DFT results

1. amorphous InGaZnO4, O atom (neighbours Zn at 1.94 Å (which has 4 O), Zn at 1.98 Å (4 O), Zn at 2.02 Å (5 O), Zn at 2.06 Å (4 O); 3.24 Å from the defect) at an O vacancy holding one H (charge -1; as H on metal; the missing O was bonded to 2 Ga and 1 Zn; nearest metals Ga at 1.9 Å, Zn at 2.5 Å, Ga at 2.9 Å, Ga at 3.1 Å and In at 3.6 Å): DFT (r2SCAN) (remark: not checked against measurements; a learned potential made the glass; metals trap two of the electrons, and in HSE06 such forms are almost never as stable as charge +1; includes a lasting rearrangement of the glass; without the cell's charged background, about 0.2 eV higher per unit of positive charge; with the core hole its sign may differ) initial-state O 1s core-level binding energy shift relative to the O average in the defect-free film -0.52 eV, ΔEB(O 1s, initial state) with respect to the same site in the defect-free cell -0.65 eV
2. ionization of the monoanion [CrF4(H2O)2]⁻ to the dianion [CrF4(OH)(H2O)]²⁻ and H⁺ in aqueous media: LC-ωPBE-D3(BJ)/SMD//B3LYP-D4 with no outer waters and a literature proton hydration energy (remark: the same calculation in ωB97M-V/SMD missed its lab check; the method's mean absolute error on like measurements is 4.1 log units) dissociation constant (pKa, 25 °C) 14.6
3. single Hf atom on freestanding graphene with a double vacancy, where it lands: r²SCAN+rVV10 (remark: this method missed its lab check) out-of-plane distance from the centre plane of the sheet 1.07 Å
4. lanthanum-doped wurtzite AlN (8.33% of cation sites), (0001) film at -1% biaxial strain, one quasi-random Al44La4N48 cell, single domain: DFT-LDA (remark: not checked against measurements) piezoelectric constant e33 1.49 C/m2, piezoelectric constant e31 -0.69 C/m2, piezoelectric constant e15 -0.57 C/m2, e31,f -1.20 C/m2
5. Si (Fd-3m), cleavage through a sheet of S on Si sites in the (111) plane, 1.95 S per nm² or 1 per 4 primitive cells of the plane, neutral cell, cut between atomic planes 2.36 Å apart: PBEsol on rescaled r²SCAN geometries (remark: not checked against measurements) rigid ΔW_sep per S atom (doped minus pure crystal) -0.73 eV, σ_max of the rigid traction–separation curve (estimated at the r²SCAN peak position) 21.8 GPa, estimated change in peak cohesive stress (σ_max − σ_max,pure)/σ_max,pure at the r2SCAN peak-traction opening 2.1 %
6. clean W(110), Ru atom (bonded to 7 C, and to 3 W of the surface) of intact adsorbed (2,4-dimethylpentadienyl)(ethylcyclopentadienyl)ruthenium, coverage 0.88 per nm²: RPBE ΔSCF on r²SCAN+rVV10 geometries (remark: not checked against measurements; partly dissociated, with a bond stretched by over 18%; less sure for a transition metal in a compound) core-level Ru 3d5/2 binding-energy shift (relative to Ru bonded to 10 C in gaseous Ru(EtCp)(dmpd), after adding the adsorbate-free surface's work function) -0.77 eV
7. hydrolytic Si–N scission mediated by aqueous HF in a Si(NH2)2F-NHSiH3 cluster representing silicon nitride, 3 further explicit waters, etchant at 1 mol/L, associative path: ωB97M-V/SMD//B3LYP-D4 (remark: this method missed its lab check) relative free energy ΔG of the adduct intermediate Int6 at 25 °C with the separated reactants taken as zero -58.0 kJ/mol, Gibbs energy of the seventh transition state relative to the separated reactants (Si-N breaks, 25 °C) -44.1 kJ/mol, relative free energy of the product complex (PC) at 25 °C, with the sum of the isolated reactants set to zero -77.0 kJ/mol
8. ullmannite-type PdSbS (P213), r2SCAN structure: DFT (PBEsol) ⟨vF⟩ 3.88 ×10⁵ m/s
9. LuAl3 (Pm-3m, #221), vacancies created by randomly removing Lu atoms, 5.8 per 100 lattice sites, or 23% of the Lu sites: DFT (PBEsol) typical nearest-neighbor distance d(Lu–Lu) 4.07 Å, typical separation of Lu from its nearest Al neighbour 2.89 Å, typical nearest-neighbor distance d(Al–Al) 2.82 Å
10. Ni (Fm-3m, #225), S adatom on the (111) surface, unreconstructed, with the A step (close-packed, with a square microfacet), on the vicinal (557) surface with terraces 12.0 Å wide, one S per 7.3 Å of step, with S at the step, in an fcc hollow, bonded to 1 Ni of the step's edge and 2 Ni of the terrace: DFT (PBEsol) height h above the ideal (unrelaxed) step edge 1.51 Å, lateral position relative to the bulk-terminated step edge (lower-terrace side positive) -1.32 Å, minimum S-Ni distance 2.10 Å
11. fluorinated anatase TiO2(101) carrying 10.3 F/nm², reaction Ti(CH3)* + F* + CH4(g) → Ti(CH3)2* + HF(g) at a top Ti atom (originally bonded to 4 O and 2 F), 1.16 nm² cell: rev-vdW-DF2//r²SCAN+rVV10 (remark: not checked against measurements; a state may be metastable) reaction energy of the ligand's uptake 2.50 eV
12. (0001)-oriented α-Al2O3 with its surface hydroxylated to 15.3 bridging OH per nm², C atom (in C7H9Ru; bonded to H, 2 C and Ru; one of 4 alike) of the adsorbed product of the step O-H* + Ru(EtCp)2 → O-Ru(EtCp)* + EtCpH, coverage 0.73 per nm²: HSE06 ΔSCF on r²SCAN+rVV10 geometries (remark: its lab check passed, but had no case like this; the product may have lower forms) BE(C 1s) relative to E_vac of the surface prior to adsorption (single-line experimental calibration) 288.58 eV
13. one HF molecule on a suspended pristine bilayer of hexagonal SiO2: r²SCAN+rVV10 (remark: r2SCAN+rVV10 missed its lab check on the few such cases measured) adsorption energy E_ads in the physisorbed state (negative when bound) -0.227 eV, intrapore well energy relative to the isolated guest -0.43 eV, activation energy for permeation from the physisorbed state 0.149 eV, E(highest point of passage) − E(well inside the opening) 0.35 eV
14. clean (-111) surface of HfO2 in the monoclinic phase, band of the skeletal bend at N bonded to two C and two Hf (mixed with the rock of CH3 bonded to N; the higher in wavenumber of 2 such; one mode per cell) at the reacting site after the step SiMe3(NMe2) → SiMe3* + NMe2*, 1.3 nm² cell: DFT (PBEsol) (remark: such values missed their lab check in r2SCAN+rVV10; the product may have lower forms) harmonic vibrational frequency 522 cm⁻¹
15. second intermediate minimum on the reaction profile for Si–N scission by OH⁻ in the water-solvated silicon nitride model cluster Si(NHSiH3)(OH)2-NHSiH3, 3 further explicit waters, etchant at 1 mol/L, associative path; at this point: adduct: B3LYP-D4/C-PCM internuclear distance of the scissile Si–N bond to the leaving group 2.190 Å
16. amorphous In-Ga-Zn oxide (In:Ga:Zn = 1:4:1), In atom (with a share of the trapped electrons; neighbours O at 2.11, 2.22, 2.22, 2.37 and 2.39 Å; nearest metal Ga at 2.77 Å; 1.86 Å from the defect) at an O vacancy holding one H (charge -1; as H on metal; the missing O was bonded to 1 In and 2 Ga; nearest metals Ga at 1.4 Å, In at 1.9 Å, Ga at 2.1 Å, In at 3.4 Å and Ga at 3.5 Å): HSE06 ΔSCF on r²SCAN geometries (remark: not checked against measurements; a learned potential made the glass; metals trap two of the electrons, and in HSE06 such forms are almost never as stable as charge +1; without the cell's charged background, about 0.2 eV higher per unit of positive charge) indium 3d core-level binding energy minus its mean value in the film without defects -0.86 eV
17. gas-phase ion-pair formation e⁻ + Mg(EtCp) → Mg⁺ + EtCp⁻ + e⁻: r²SCAN-D4//ωB97X-D3(BJ) (remark: not checked against measurements) thermochemical threshold at 0 K 7.80 eV
18. single Ag adatom on TiN(111) with 1 ML of F occupying the sites of the next N layer, unreacted with the surface: RPBE (remark: the same calculation in r2SCAN+rVV10 missed its lab check; an idealized termination) binding energy relative to the free atom (positive = bound) 0.02 eV
19. Al substituting for Si at the coincidence interface of C54 TiSi2(001) with Ru(0001), one solute atom per 0.79 nm², matched at 1:3 surface cells, rotated by 29.9°, Ru strained by 2% and 1.4%, with a the shortest axis and c the longest: DFT (r2SCAN) (remark: this method missed its lab check; an idealized interface, with no sites tried inside the Ru; the conductor would break within itself first) solute-induced change in the work of separation per solute atom in the Rice-Wang model, solute on the TiSi2 side after fracture (negative = embrittling) -0.44 eV, change in Griffith work of interfacial separation due to the solute, per unit area, solute on the TiSi2 free surface after cleavage -0.09 J m⁻²
20. zinc-blende InAs (F-43m), P on In's site, charge +2, no free-carrier scattering, 1e20 defects/cm³: PBEsol (partly with r²SCAN force constants) + T-matrix and Boltzmann transport (remark: the same calculation in r2SCAN missed its lab check on dopants that give free carriers; the defect's scattering is probably a little low; the host's gap nearly or wholly closes in this functional) mean phonon-defect scattering rate at 0.5 THz (force-constant perturbation only) 0.015 ns⁻¹, mean phonon-defect scattering rate at 1 THz (force-constant perturbation only) 2.3 ns⁻¹, mean phonon-defect scattering rate at 1.5 THz (force-constant perturbation only) 62 ns⁻¹, mean phonon-defect scattering rate at 2 THz (force-constant perturbation only) 74 ns⁻¹
21. gas-phase reaction MoCl4(PMe3)2 + H2 → MoHCl3(PMe3)2 + HCl: transition-state theory on ωB97M-V//PBE0-D3(BJ) (remark: not checked against measurements; oxidative addition wasn't searched) common logarithm of the pseudo-unimolecular rate constant in s⁻¹ at 200 °C with the co-reactant at 100 Pa -7.4, common logarithm of the pseudo-unimolecular rate constant in s⁻¹ at 300 °C with the co-reactant at 100 Pa -5.4, common logarithm of the pseudo-unimolecular rate constant in s⁻¹ at 400 °C with the co-reactant at 100 Pa -4.1
22. YPdTl (P-62m), r2SCAN structure: r²SCAN + spin-orbit coupling + Boltzmann transport with a constant relaxation time (remark: the same calculation in r2SCAN missed its lab check on Hall coefficients for a constant mean free path; a component's sign depends on the scattering that is assumed; so anisotropic that a polycrystal's value can lie far from the mean) ordinary Hall coefficient for B ∥ a and ωcτ ≪ 1 at 295 K (RH < 0 for electrons) 1.43 ×10⁻¹⁰ m³/C, normal Hall coefficient at 295 K in a weak magnetic field parallel to c (negative for n-type conduction) 12.7 ×10⁻¹⁰ m³/C, direction-averaged ordinary low-field Hall coefficient RH at 295 K (negative for electrons) 5.19 ×10⁻¹⁰ m³/C
23. CNH2_ads → NH2_ads + C_ads on Mo2N(001) (β phase, Mo/N surface termination): rev-vdW-DF2 C-N separation at the saddle point for the dissociating bond 2.00 Å, abs(ν_imag) at the TS, rigid slab 420 cm⁻¹, net adsorbate charge at the transition state from Bader analysis -1.26 e, ZPE difference between transition state and initial state -0.09 eV
24. CCCHO(ads) → CCCO(ads) + H(ads) on the Ru(10-15) surface: harmonic transition-state theory on r²SCAN+rVV10//rev-vdW-DF2 (remark: the same calculation in rev-vdW-DF2 missed its lab check on barriers) log10 of the rate constant of the forward reaction in s⁻¹ at 200 °C 8.1, log10 of the rate constant of the forward reaction in s⁻¹ at 300 °C 9.1, log10 of the rate constant of the forward reaction in s⁻¹ at 400 °C 9.8, log10 of the reverse reaction rate per site in s⁻¹ at unit coverages and 300 °C 6.3